DFT results

The reaction SiCl2(g) + H* → SiHCl2* (insertion in a surface bond) at a surface Si atom on H-terminated Si(111) (1.15 nm² cell) was studied in transition-state theory on HSE06-D3(BJ)//r2SCAN+rVV10 (remark: not checked against measurements), where its common logarithm of the rate constant in s⁻¹ for the adsorbed reactant to cross the barrier at 800 °C equals 10.1 and its common logarithm of the rate constant in s⁻¹ for the adsorbed reactant to cross the barrier at 1000 °C equals 10.4.